Computed values

When the (010) facet of TlSbO4 (Cmmm, #65) (film thickness 10.8 Å) is calculated with DFT (r2SCAN), the calculated electronic band gap is 0.65 eV.
We ran DFT (r2SCAN) on the (11-20) facet of Na2TiTeO6 (R-3, #148) (film thickness 5.4 Å) and found that its calculated electronic band gap is 2.86 eV.
When the (11-20) surface of BaCuBi (P-6m2) (11.6 Å film) is calculated with DFT (LDA), the calculated electronic band gap is 0.00 eV.
We ran hybrid DFT (HSE06) on the (11-20) surface of YTlSeTe (P-6m2) (8.4 Å film) and found that its calculated electronic band gap is 2.20 eV.
We ran WC on BeCdSeTe (P3m1, #156) and found that its calculated electronic band gap is 1.18 eV.
When the (100) facet of Nb2PdSi2 (P4/mbm, #127) (film thickness 19.1 Å) is calculated with DFT (PBEsol), the calculated electronic band gap is 0.00 eV.
We ran hybrid DFT (HSE06) on ordered Cd0.5Hg1.5GeTe4 (C2, #5) and found that its calculated electronic band gap is 1.32 eV.
When the (110) facet of Fe3CoPt4 (P4/mmm, #123) (film thickness 7.6 Å) is calculated with hybrid DFT (HSE06), the calculated electronic band gap is 0.00 eV.
When Cs2HfBr2Cl3I (Fmm2, #42) is calculated with DFT (PBEsol), the calculated electronic band gap is 2.64 eV.
We ran HSE12s on a slab cut parallel to the (100) plane of Zn2Ge3O8 (~10 Å thick, indexed on the ordered crystal's axes, outermost Zn replaced by Cd) and found that its calculated electronic band gap is 3.72 eV.
When MnFeS2 (P-4m2, #115) is calculated with HSEsol, the calculated electronic band gap is 0.00 eV.
We ran hybrid DFT (HSE06) on the (100) facet of Ca2CuF8 (C2/m, #12) (film thickness 4.4 Å) and found that its calculated electronic band gap is 2.23 eV.
When Au3Sb2 (Pbam, #55) is calculated with HISS+SOC, the calculated electronic band gap is 0.00 eV.
We ran hybrid DFT (HSE06) on the (100) facet of La3PtTe2 (I4/mmm, #139) (film thickness 8.9 Å) and found that its calculated electronic band gap is 0.00 eV.
We ran hybrid DFT (HSE06) on FrLi2AgS2 (C2/m) and found that its calculated electronic band gap is 3.44 eV.
When K2NaH3Cl6 (C2/m, #12) is calculated with DFT (LDA), the calculated electronic band gap is 5.04 eV.
When ordered In0.75Ga0.25As0.5Sb0.25P0.25 (C2, #5) is calculated with DFT (r2SCAN), the calculated electronic band gap is 0.28 eV.
We ran DFT (PBEsol) on the (100) facet of TaNb2C3 (P4/nmm, #129) (film thickness 9.4 Å) and found that its calculated electronic band gap is 0.00 eV.
We ran hybrid DFT (HSE06) on the (110) facet of BaSn2O3 (C2/c, #15) (film thickness 15.0 Å) and found that its calculated electronic band gap is 1.64 eV.
We ran HISS+SOC on the (11-20) surface of CdZn4Se4Te (R3m) (4.1 Å film) and found that its calculated electronic band gap is 3.51 eV.
We ran EV93 on the (110) facet of WIr3Co2 (C2/m, #12) (film thickness 10.1 Å) and found that its calculated electronic band gap is 0.00 eV.
When Ba2SH2 (P-3m1, #164) is calculated with DFT (r2SCAN), the calculated electronic band gap is 2.44 eV.
When an isolated sheet of HfW2O8 (P-3m1, #164) (number of layers: 1) is calculated with HISS, the calculated electronic band gap is 6.21 eV.
When the (010) facet of Pb2HgS2I2 (C2/m, #12) (film thickness 11.1 Å) is calculated with TM, the calculated electronic band gap is 2.31 eV.
We ran hybrid DFT (HSE06) on Ba2Mg2BiSbH2 (P2_1/m, #11) and found that its calculated electronic band gap is 1.35 eV.
We ran hybrid DFT (HSE06) on the (001) surface of AgCu3 (Imma) (22.1 Å film) and found that its calculated electronic band gap is 0.00 eV.
We ran hybrid DFT (HSE06) on Y5Cu4Al (P4/mmm) and found that its calculated electronic band gap is 0.00 eV.
When Li2SrAsH (Cmcm) is calculated with SCAN, the calculated electronic band gap is 1.61 eV.
When Be4Sn4P4Bi3Sb (P1, #1) is calculated with hybrid DFT (HSE06), the calculated electronic band gap is 0.44 eV.
When RhPd2Cu5 (I4/mmm, #139) is calculated with hybrid DFT (HSE06), the calculated electronic band gap is 0.00 eV.
When the (001) facet of Rh2Sn (Pnma, #62) (film thickness 12.0 Å) is calculated with DFT (r2SCAN), the calculated electronic band gap is 0.00 eV.
We ran BLYP on LaCoN3 (C2/m, #12) and found that its calculated electronic band gap is 0.50 eV.